When a Ga atom (bonded to 4 O; 3.09 Å from the defect) at interstitial H (charge -1; as a hydroxyl; nearest metals Ga at 2.3 Å, Zn at 2.4 Å, In at 2.6 Å, Zn at 2.9 Å and In at 3.0 Å) in amorphous InGaZnO4 of low density (4.75 g/cm³) is calculated with LAK on r²SCAN geometries (remark: such values missed their lab check; a learned potential made the glass; metals trap two of the electrons, and in HSE06 such forms are almost never as stable as charge +1; the sign means little, as η is near 1), the ⁷¹Ga quadrupole coupling C_Q (eQV_zz/h) is 14.0 MHz.